Calculated properties

Crystal & Method & Remark & Result \\
\hline
orthorhombic Ag2GeS3(100) on top of cubic antiperovskite Ca3PN(110) & r2SCAN+rVV10 & - & work per unit area to separate the interface into two free surfaces 1.10 J/m2; minimum distance across the interface d_min 2.45 Å; interface dipole potential 2.63 eV \\
InP/Al0.5Ga0.5As0.5625Sb0.4375 heterojunction, (001) orientation, at the in-plane lattice constant of InP & HSE06 with spin–orbit coupling & - & barrier height for electrons going from InP to Al0.5Ga0.5As0.5625Sb0.4375 0.588 eV; barrier height for holes going from InP to Al0.5Ga0.5As0.5625Sb0.4375 -0.604 eV; theoretical energy gap of InP 1.384 eV; theoretical energy gap of Al0.5Ga0.5As0.5625Sb0.4375 1.368 eV \\
chalcopyrite MgGeP2(110) on top of tetragonal HgCdTe2(001) [zincblende (100)] & r2SCAN+rVV10 & - & work per unit area to separate the interface into two free surfaces 0.39 J/m2; minimum distance across the interface d_min 2.48 Å; interface dipole potential 0.14 eV \\
crystalline NbRe on top of a-ZrO2, with 2 interfacial O atoms per nm² & r2SCAN with HSE06 band edges & a learned potential made the glass; doubtful & φBp 3.845 eV \\